Computed values

PBEsol+DMFT predicts that monoclinic Nb1 Te4 Ti2 in C2/m (+2.25% biaxial (001) strain at constant perpendicular cell length) has a largest lasting moment of a d shell in the paramagnet of 0.776 μB, a largest instantaneous moment of a d shell of 1.901 μB and a mass enhancement of the quasiparticles of 1.731. r2SCAN gives tetragonal Ag3 Bi1 Se4 in I-42m a lattice constant a of 6.105 Å, a lattice constant c of 12.14 Å, a density of 6.230 g/cm³ and a mean distance to the nearest neighbour of 2.625 Å. LDA gives rutile HfO2 in P4_2/mnm a mean electronic relative permittivity of 4.646, a long-wavelength refractive index (mean over directions) of 2.155 and a birefringence (extraordinary less ordinary index) of 0.130. As measured, HfO2 (phase not stated) has an electronic permittivity of 4 (from refractive index squared) and a refractive index of 1.95 (infrared). r2SCAN predicts that orthorhombic Ga1 Mg1 Zn2 in Pmma (-1% axial strain in the [001] direction) has a volume of 16 Å³ per atom. r2SCAN+D3(BJ)-ATM predicts that 27H-SiC (+1% biaxial (0001) strain at constant perpendicular cell length) has an energy relative to the unstrained cell of 4.020 meV/atom and a mean in-plane stress, positive in tension of 6.144 GPa. r2SCAN predicts that Nb2NiBi in P21/m has a mean distance from the Bi site to its 2 nearest neighbours of 2.572 Å. HSE06 gives orthorhombic Al1 Cu1 Te4 Zn2 in Ama2 an energy relative to the I-42m order of 15.87 meV/atom. PET-OMAD-S (machine-learned potential) predicts that hexagonal Pb1 Y1 Zn1 in P6_3/mmc has an elastic constant C44 of 48.33 GPa, a Poisson's ratio (Hill average) of 0.243, a longitudinal speed of sound in a polycrystal of 3.581 km/s, a transverse speed of sound in a polycrystal of 2.086 km/s and an elastic Debye temperature of 241.1 K. PBEsol gives MgNbRh2 in Fm-3m an energy of formation of -0.5 eV per atom. LDA gives Pt2CuZn in Cmmm a density of states within about 0.2 eV of the Fermi level of 0.403 states/eV per atom and a mean Fermi velocity of 6.454 10⁵ m/s. r2SCAN gives AgCu2In5 in Cm (-0.8% biaxial strain in the (001) plane) an energy relative to the unstrained cell of 0.796 meV/atom and a mean in-plane stress, positive in tension of -0.639 GPa. HSE06 predicts that tetragonal F8 Gd1 Li2 Yb1 in I-4 (remark: 4f moments left out) has a net moment of 0.6 μB per atom. r2SCAN+D3(BJ) gives triclinic C2H4FNS in P-1 an energy of formation of -0.4 eV per atom. r2SCAN gives NiPd3InBi in P3m1 a density of states within about 0.2 eV of the Fermi level of 0.571 states/eV per atom. LDA predicts that triclinic C8H21NO4Te in P-1 (remark: doubtful) has a hole mass (harmonic mean over directions) of 3.348 m_e. SevenNet-l3i5 (machine-learned potential) gives ZrScCu in P4/nmm (remark: without LO-TO splitting) a top optical phonon of 197 cm⁻¹. bond-order (force field) gives rhombohedral Cd3 Te8 Zn5 in R3m a lowest optical phonon at the zone centre (negative if imaginary) of 19.83 cm⁻¹. GW (G₀W₀@r2SCAN) gives cubic As1 Cu3 in Pm-3m a calculated band gap of 1.1 eV. OFR2 gives Ruddlesden-Popper Ba2ZrO4 in I4/mmm (+3% axial strain in the [001] direction) an onset of strong absorption (10 per μm) of 4.198 eV, a reflectance at 589 nm of 14.43 %, a refractive index at 589 nm of 2.225, an extinction coefficient at 589 nm of 0.000, a refractive index at 193 nm of 2.174 and an extinction coefficient at 193 nm of 1.090. r2SCAN predicts that cubic Ba1 In3 in Pm-3m (remark: without LO-TO splitting) has a top optical phonon of 118 cm⁻¹. PBEsol gives CsNaTa2O6 in Amm2 (remark: without LO-TO splitting) a top optical phonon of 840 cm⁻¹. rev-vdW-DF2 gives rhombohedral Sb8 Se9 in R-3m (under biaxial strain of +2% in the (0001) plane) a volume of 28 Å³ per atom. PBEsol gives hexagonal Au2 Nb1 in P6/mmm an elastic constant C13 of 97.71 GPa, an elastic constant C33 of 428.1 GPa, an elastic constant C44 of 44.67 GPa, a Poisson's ratio (Hill average) of 0.340, a longitudinal speed of sound in a polycrystal of 4.386 km/s and a transverse speed of sound in a polycrystal of 2.160 km/s. SevenNet-0 (machine-learned potential) gives orthorhombic S3 Sn4 Te1 in Amm2 a volume of 28 Å³ per atom.